| formula | symmetry | case | method | density of electronic states g(E) within roughly 0.4 eV on either side of the Fermi level [states/eV per atom] |
|---|---|---|---|---|
| Sc6Sb2As3Te | C2/m | neutral Sc-site vacancy (V_Sc) (next to 3 As, 1 Sb and 2 Te), cell size N_atoms = 36 | r2SCAN meta-GGA | 0.165 |